Calculated properties

ordered Cs$_{0.5}$Rb$_{0.5}$Cu$_2$F$_6$(100) surface (Pmn2$_1$); r²SCAN+rVV10; surface energy: 0.62 J/m2
strontium acetylide (C2/m); r²SCAN+rVV10; net moment: 0.00 μB/atom
ScNbGa(001) surface (P4/nmm); r2SCAN; surface energy: 0.97 J/m2
V$_3$Co$_2$Si (Fd$\bar{3}$m); r2SCAN; density: 6.79 g/cm³; energy above competing phases: 80 meV/atom; cohesive energy: 4.99 eV/atom; states at Fermi level: 0.81 per eV per atom